Calculated properties

With RPBE at r2SCAN's lattice, we obtain for the boron-scandium pair (B_Mg–Sc_Mg) in MgO (charge 0, C1 symmetry) a mean separation of the defect's boron atom from 2 neighbouring oxygen atoms of 1.508 Å.